Simulation summary

PBEsol on r2SCAN+rVV10 geometries run on a shorted capacitor of wurtzite Al0.67Sc0.33N (0001) between Ru(0001) electrodes, 8 cation planes thick, ordered alloy with zigzag chains of the rarer cation, hcp Ru strained to fit the film, abrupt single-domain model, with 1/3 N added for each outermost cation at its top interface, at the bottom electrode (remark: the same calculation in r2SCAN+rVV10 missed its lab check; includes any change in the interface's bonding) finished: change in the electron barrier on polarization switching (pointing away from the electrode minus toward it) = -0.29 eV